r2SCAN on r2SCAN+rVV10 geometries gives an O atom (in C4H10AlO3; bonded to 2 O) of the adsorbed product of the step O-AlEt2* + O3 → O-AlEt(CH2CH2-OOOH)* (earlier: AlEt3 monomer binds at O-H and loses Et as C2H6) on hydroxylated α-Al2O3(0001), with 15.3 bridging OH per nm² (coverage 0.73 per nm²) (remark: the product may have lower forms; less sure, as electrons probably drifted into a level that the hole pulls down) a q_Bader(O) with the core hole (hole charge included) of 0.02 e and a ΔN_Bader of the adsorbate (core-hole state minus ground state, overestimates charge transfer) of 0.24.